extra F atom at the dangling bond of a C atom bound to three Si atoms near the interface in model 3 of SiO₂ on the (0001) and (000-1) faces of 4H-SiC, 0.9 Å into the 4H-SiC from its (0001̄) carbon-face interface with SiO₂ (interface 2); TASK (remark: one site in one model; a lower structure may be missing; a nearby site is lower; a lower state of another sort isn't counted; includes a wider rearrangement of the stack; the same calculation in HSE06 missed its lab check); defect level (0/-2) above E_V of 4H-SiC: 2.45 eV